DFT results

[r²SCAN] K2Te (Fm-3m), +1.5% uniaxial strain along [001]: strain energy = 0.570 meV/atom, stress along the uniaxial loading direction (positive for tension) = 0.283 GPa
[r²SCAN] YZrIr2Al (I-4m2), -2.4% uniaxial strain along [001] (remark: doubtful): strain energy = 5.044 meV/atom
[PBEsol+D3] wurtzite ZnS (P63mc), +2% biaxial strain in the (10-10) plane: strain energy = 6.534 meV/atom, direction-averaged in-plane stress σip (positive for tension) = 2.748 GPa
[r²SCAN+rVV10] ordered Cd0.5Hg0.5S0.5Te0.5 (No. 25), +1.6% (001) biaxial strain, out-of-plane dimension fixed: strain energy = 5.156 meV/atom, direction-averaged in-plane stress σip (positive for tension) = 1.682 GPa
[PET-OMat-S (machine-learned potential)] Ta3Cr (P4/mmm), +2% biaxial strain in the (100) plane: strain energy = 9.357 meV/atom, direction-averaged in-plane stress σip (positive for tension) = 4.543 GPa
[r²SCAN+rVV10] AlTe (No. 166), +0.75% (0001) biaxial strain: strain energy = 0.941 meV/atom, direction-averaged in-plane stress σip (positive for tension) = 0.647 GPa
[r²SCAN] Li3Ti3Ir3SnSi2 (No. 44), +2.25% (100) biaxial strain: strain energy = 14.45 meV/atom, direction-averaged in-plane stress σip (positive for tension) = 7.034 GPa
[r²SCAN] HfSiO4 (I41/amd), +1.5% uniaxial strain along [001]: strain energy = 2.945 meV/atom, stress along the uniaxial loading direction (positive for tension) = 5.760 GPa
[LDA] MgAg2Al2 (C2/m), +2.4% biaxial strain in the (001) plane (remark: doubtful): strain energy = 5.697 meV/atom
[BEEF-vdW] As4Se3 (No. 166), +0.75% uniaxial strain parallel to [1-100]: strain energy = 0.305 meV/atom, stress along the uniaxial loading direction (positive for tension) = 0.525 GPa
[WC] wurtzite CdSe, -2.25% uniaxial strain parallel to [11-20]: strain energy = 2.025 meV/atom, stress along the uniaxial loading direction (positive for tension) = -0.933 GPa
[LDA] Li2O (No. 225), +2.4% uniaxial strain parallel to [110]: strain energy = 2.012 meV/atom, stress along the uniaxial loading direction (positive for tension) = 3.950 GPa